With HSE06+D3(BJ), we obtain for TaNi2Te3 (space group P21/m) a density of states N(E) averaged over approximately EF ± 0.4 eV of 0.320 states/eV per atom.
Calculations on CaRuIrSi2 (space group I-4m2) with r²SCAN yield a density of states N(E) averaged over approximately EF ± 0.4 eV of 0.395 states/eV per atom.
With r²SCAN, we obtain for Pd12Au3Bi (space group P4/mmm) a density of states N(E) averaged over approximately EF ± 0.4 eV of 1.035 states/eV per atom.
With PBEsol, we obtain for Pd at the Pt position in Zr2PtNi2 (space group P4/mbm) (1 out of 6) a density of states N(E) averaged over approximately EF ± 0.4 eV of 0.680 states/eV per atom.
Calculations on Bi at the Te position (site 2 of 2) in Pt3SSe3Te2 (space group Cm) (1 out of 12) with r²SCAN yield a density of states N(E) averaged over approximately EF ± 0.4 eV of 0.209 states/eV per atom.
With SCAN+rVV10, we obtain for Sr2Rh5Sb4 (space group Fmmm) a density of states N(E) averaged over approximately EF ± 0.4 eV of 0.511 states/eV per atom.
With HSE06, we obtain for chromium monosilicide (space group P4/nmm) a density of states N(E) averaged over approximately EF ± 0.4 eV of 0.279 states/eV per atom.
With HSE06, we obtain for F at the O position (next to 2 Ta) in Ba3ScTa2O9 (space group P-3m1) (1 out of 18) a density of states N(E) averaged over approximately EF ± 0.4 eV of 0.217 states/eV per atom.